Formula & Space group & System & Method & Remark & Result \\
\hline
Si & #227 & brittle cleavage on a (111) plane containing an interstitial helium layer, helium sheet concentration 1.95/nm², equivalent to 1 in every 4 primitive planar cells, neutral supercell, split at an interlayer distance of 2.36 Å & r²SCAN+rVV10 on r²SCAN geometries & not checked against measurements & change in the rigid work of separation per He atom (from the pure crystal's) -0.57 eV; peak traction (in rigid separation, estimated at r2SCAN's peak opening) 21.8 GPa; relative change in the peak traction (from the pure crystal's, estimated at r2SCAN's peak opening) -4.1 % \\
the reaction Mo(NH)I3* → Mo(NH)I2* + I* on Mo/N-terminated β-Mo2N(001) & - & - & rev-vdW-DF2 & this method missed its lab check; the program warned about an electronic state & activation barrier from the adsorbed reactant 0.01 eV \\
otherwise H-passivated 4H-SiC(000$\bar{1}$) surface with bilayer-high steps & - & reaction F* + H* → HF(g) (recombinative desorption) at two neighbouring atoms of a step's edge (Si-F and Si-H), 2.62 nm² slab cell & HSE06-D3(BJ)//r²SCAN+rVV10 & not checked against measurements; a structure isn't fully relaxed; its electronic state is in doubt & reaction energy (to the separated products) 4.62 eV \\
amorphous indium gallium zinc oxide with an atomic ratio of In:Ga:Zn = 1:4:1 & - & O vacancy (charge +1; the missing O was bonded to 3 Ga and 1 Zn; nearest metals Ga at 1.7 Å, Ga at 2.0 Å, Ga at 2.4 Å, Zn at 2.6 Å and Ga at 3.6 Å) & r²SCAN & not checked against measurements; a learned potential made the glass; this form is never the stable one in HSE06 & standard deviation of the whole ESR pattern from In, Ga and H hyperfine splittings 74.7 mT; standard deviation of the whole ESR pattern from In, Ga and H hyperfine splittings (without the nucleus that adds most) 23.9 mT; participation ratio of the spin (as a share of a cell of about 170 atoms) 0.040 \\
CH$_2$C/IrSi(011), Si-terminated, axes b < a < c & - & - & rev-vdW-DF2 & this method missed its lab check & formation energy (against CH4(g) and H2(g)) 2.48 eV \\
the gas-phase dissociative electron attachment e⁻ + CF2=CH → CF2⁻ + CH & - & parent molecule: 2,2-difluorovinyl radical & ωB97M-V//ωB97X-D3(BJ) & not checked against measurements & thermochemical threshold energy at 0 K 4.66 eV \\
Si$_3$Ge:In (P-4m2, [In] = 2.5×10²⁰ cm⁻³, 2.08% of Ge sites) & - & neutral dopants arranged periodically in an ordered alloy, fixed undoped r2SCAN cell, without spin-orbit interaction & r²SCAN & not checked against measurements & dopant scattering potential for holes (rms matrix element times cell volume, between states 0.40 Å⁻¹ apart and 0.08 eV from the band edge) 340 eV Å³ \\
the second transition state in the aqueous cleavage of the Ga-O bond of Ga(OH)2(H2O)-OGa(OH)2(H2O) (a cluster model of Ga2O3) by HO2⁻ (keeping its O-O bond) & - & 3 further explicit waters, etchant at 1 mol/L, a path on which the metal first binds the new group; at this point: H transfer & B3LYP-D4/C-PCM & - & Ga-O distance (bond to the leaving group) 1.818 Å; magnitude of the imaginary frequency 407 cm-1 \\
ZnInGaO4 & R3m & Er on In's site, ordered model, neutral & HSE06 & its small supercell probably lowers the symmetry & on-site force constant of Er (softest direction) 8.8 eV/Å²; on-site force constant of Er (intermediate direction) 18.1 eV/Å²; on-site force constant of Er (stiffest direction) 18.2 eV/Å² \\
the gas-phase ion-pair formation e⁻ + NiCl2(NCMe) → NiCl(NCMe)⁺ + Cl⁻ + e⁻ & - & NCMe: acetonitrile & B2GP-PLYP-D3(BJ)//ωB97X-D3(BJ) & not checked against measurements & thermochemical threshold energy at 0 K 7.17 eV \\
initially bare NiSi(010), in the setting Pnma, whose b is the shortest axis, after adsorbing 3.5 I per nm² & - & removal of one surface atom as NiI2(g), 1.13 nm² cell & rev-vdW-DF2//r²SCAN+rVV10 & not checked against measurements; a rebuilt layer, which a real surface needn't reach; an upper bound; the starting surface has a lower form & removal energy (at the easiest site found, with any ligands taken from the surface) 5.06 eV \\
aqueous conversion of [Hg(C3H3O4)(OH)(H2O)2] (distorted seesaw, singlet, ligand bound by 1 carboxyl O, protonated at carboxyl O) to [Hg(C3H3O4)(OH)] (linear, singlet, ligand bound by 1 carboxyl O, protonated at carboxyl O) & - & balanced by liquid water; ligand, in any protonation state: malonate & r²SCAN-D4/SMD//B3LYP-D4 with no outer waters & not checked against measurements & standard Gibbs energy change at 25 °C -10.2 kJ/mol \\
amorphous Ga-Zn oxide (Ga:Zn = 1:1) & - & O atom (bonded to 2 Ga and 1 Zn; 3.05 Å from the defect) at an O vacancy (charge +2; the missing O was bonded to 1 Ga and 2 Zn; nearest metals Ga at 1.8 Å, Zn at 2.1 Å, Zn at 2.2 Å, Ga at 3.2 Å and Zn at 3.5 Å) & HSE06 on r²SCAN geometries & such values missed their lab check; a learned potential made the glass & quadrupole coupling C_Q of ¹⁷O 5.50 MHz \\
amorphous oxide of In and Ga in the atomic ratio 1:2 & - & O atom (bonded to 2 In and 2 Ga at 1.93 to 2.26 Å), pristine, quenched model 2 & LAK on r²SCAN geometries & such values missed their lab check; a learned potential made the glass & quadrupole coupling C_Q of ¹⁷O 2.07 MHz \\
clean Si(001)-(2×1) & - & reaction Si2H6(g) → Si2H5* + H* (dissociative adsorption) at neighbouring atoms of two dimers in one row (bare Ge and bare Ge), 2.36 nm² slab cell & RPBE//r²SCAN+rVV10 & r2SCAN+rVV10 missed its lab check on barriers; a state with two lone dangling bonds may have a lower, spin-polarized form & activation barrier (from the adsorbed state) 0.59 eV; transition-state energy (relative to the separated reactants) 0.75 eV; reverse barrier 1.33 eV; overall barrier (largest rise from any state to a later one) 0.75 eV \\
freestanding (100)-oriented monoclinic HfO$_2$ (P21/c) thin film with a thickness of 6 cation layers & - & adsorbate density 2 HCl/27 Å² on each face & r²SCAN on r²SCAN+rVV10 geometries & not checked against measurements & surface energy (mean of both faces, relative to the crystal and free HCl at 0 K) -0.12 J/m²; energy relative to the bulk monoclinic (P21/c) phase and free HCl at 0 K -35.1 meV per cation; energy change from the bare film (per HCl taken up, negative if favorable) -1.773 eV \\